crystal; symmetry; system; observed; functional; remark; result
Zn3VO5; Pmn21; -; -; r²SCAN+U; the magnetic order is undecided; "largest site-resolved magnetic moment 0.75 Bohr magnetons; μ_0M_s 0.00 T; lowest energy among non-FM spin configurations, referenced to FM 0.0 meV per magnetic atom"
NdHfAl2; P-3m1, No. 164; -; -; r2SCAN; -; "volumetric mass density 7.03 g cm⁻³; signed distance to the hull of all other phases (positive above) 43 meV atom⁻¹; density of states at the Fermi level 0.41 per eV per atom"
HfW4C5; P63/mmc, No. 194; -; -; r2SCAN; -; volume 10.8 A^3/atom
Ca2SnS4(100) surface; I-4, No. 82; -; -; r²SCAN+rVV10; -; ionisation energy 4.60 eV
Cu9CoO5; P2/c, No. 13; -; -; r²SCAN+rVV10; the magnetic order is undecided; magnetic moment 0.00 μB/atom
Ca5GeP2; Pnma, No. 62; -; -; r2SCAN; -; "volumetric mass density 2.55 g cm⁻³; signed distance to the hull of all other phases (positive above) 26 meV atom⁻¹; cohesion energy 3.71 eV atom⁻¹"
Ba2Mn2BeAs2Te2(103) surface; P-4m2, No. 115; -; -; r²SCAN+rVV10; -; surface energy σ 0.64 J/m^2
MnRu3As8; P2/m, No. 10; -; -; r2SCAN; -; "volumetric mass density 7.77 g cm⁻³; signed distance to the hull of all other phases (positive above) 20 meV atom⁻¹; cohesion energy 4.15 eV atom⁻¹; density of states at the Fermi level 0.09 per eV per atom"
LaRuF7; Pna21, No. 33; -; -; r²SCAN+rVV10; -; enthalpy of formation -3.10 eV atom⁻¹
CoMoF5; I-4, No. 82; -; -; r²SCAN+U; -; "volumetric mass density 4.16 g cm⁻³; signed distance to the hull of all other phases (positive above) 86 meV atom⁻¹"
GaRuO4; P21/c, No. 14; -; -; r2SCAN; -; "volumetric mass density 6.29 g cm⁻³; signed distance to the hull of all other phases (positive above) 5 meV atom⁻¹; cohesion energy 4.88 eV atom⁻¹"
CuIrO3; P2/m, No. 10; -; -; r2SCAN; the magnetic order is undecided; "largest site-resolved magnetic moment 0.50 Bohr magnetons; μ_0M_s 0.02 T; absolute value of the spin polarization at E_F 23 %; lowest energy among non-FM spin configurations, referenced to FM -15 meV per magnetic atom"
B2S3; Cm; -; "B2S3 (monoclinic, P21/c): density 1.93 g/cm³; B2S3 (phase not stated): cohesive energy 4.4 eV per atom (heats of formation)"; r2SCAN; -; "volumetric mass density 1.52 g cm⁻³; signed distance to the hull of all other phases (positive above) -33 meV atom⁻¹; cohesion energy 4.75 eV atom⁻¹"
Cu2Co5O8; P2/m, No. 10; -; -; r²SCAN+U; -; "energy lowering from the trial's own spin structure to the most stable one found, whether collinear or non-collinear 0.0 meV per magnetic atom; noncollinear stabilization energy with the crystal structure held fixed 0.0 meV per magnetic atom; noncollinear (NCL) energy gain ΔE vs. the lowest collinear (CL) state 0.0 meV per magnetic atom; energy lowering from the most stable planar or collinear to a non-coplanar spin structure 0.0 meV per magnetic atom; energy of the FM state above the lowest magnetic order (collinear or noncollinear) 274 meV per magnetic atom; net magnetization after relaxing the spin orientations 0.00 T"
WRu40Si39; I4/m, No. 87; -; -; r2SCAN; -; "volumetric mass density 8.86 g cm⁻³; cohesion energy 6.14 eV atom⁻¹; density of states at the Fermi level 0.123 per eV per atom"
La3AgO5; P21/m, No. 11; -; -; r2SCAN; -; volume 17.8 A^3/atom
ThVO4; I41/amd, No. 141; -; -; r2SCAN; -; "volumetric mass density 6.57 g cm⁻³; signed distance to the hull of all other phases (positive above) 48 meV atom⁻¹; cohesion energy 7.03 eV atom⁻¹"
Ca2OSe; P-1, No. 2; -; -; r2SCAN; -; magnetic moment 0.00 μB/atom
Co4Rh5Pt; Amm2, No. 38; -; -; r2SCAN; -; enthalpy of formation -0.01 eV atom⁻¹
Y2Cu2O5; Pnma, No. 62; -; -; r²SCAN+U; -; "largest site-resolved magnetic moment 0.62 Bohr magnetons; μ_0M_s 0.00 T; lowest energy among non-FM spin configurations, referenced to FM -42 meV per magnetic atom"
zinc-blende aluminum phosphide; F-43m, No. 216; -; zone-centre TO phonon 54.5 meV (zincblende); r²SCAN, harmonic; -; "min. optical phonon freq. at Γ (DFT-r2SCAN, neg. if imag.) 439 cm⁻¹; ω_max(Γ) (r2SCAN, no LO-TO splitting) 439 cm⁻¹; r2SCAN minimum phonon frequency ω_min over cell-doubling modes (< 0 if imaginary) 114 cm⁻¹; largest imaginary phonon frequency (r2SCAN, given as negative, 0 if none) 0 cm⁻¹; maximum phonon frequency (r2SCAN) 500 cm⁻¹; r2SCAN phonon frequency averaged over all modes 308 cm⁻¹"
Sb5O7F9; P1, No. 1; -; -; HSE06; -; magnetic moment 0.00 μB/atom
LiNbFe2P2; P21/m; -; -; r2SCAN; -; magnetic moment 0.06 μB/atom
YBiO4; P2/c, No. 13; -; -; HSE06; -; computed band gap 2.15 eV
KBe2TaO5; R3m, No. 160; -; -; r2SCAN; -; magnetic moment 0.00 μB/atom
TiTaMoAu; P4/nmm, No. 129; -; -; r2SCAN; -; magnetic moment 0.00 μB/atom
Y2Be2ZrO7(100) surface; P-421m, No. 113; -; -; r2SCAN; -; ionisation energy 6.62 eV
Ir2PdGe; I4/mcm, No. 140; -; -; r2SCAN; -; "volumetric mass density 16.16 g cm⁻³; signed distance to the hull of all other phases (positive above) 116 meV atom⁻¹; cohesion energy 5.72 eV atom⁻¹; density of states at the Fermi level 0.61 per eV per atom"
Tc5RuSb; Pbcm, No. 57; NM calculation; -; r2SCAN; -; computed band gap 0.00 eV
BaSnSb2S6; P21/m; -; -; r²SCAN+rVV10; -; volume 24.0 A^3/atom
BiV3O6; C2/m, No. 12; -; -; r²SCAN+U+rVV10; -; magnetic moment 0.00 μB/atom
vanadium pentoxide (V2O5); P21/m, No. 11; -; V2O5 (Pmmn): density 3.357 g/cm³; r²SCAN+U+rVV10; -; "volumetric mass density 3.11 g cm⁻³; signed distance to the hull of all other phases (positive above) 45 meV atom⁻¹"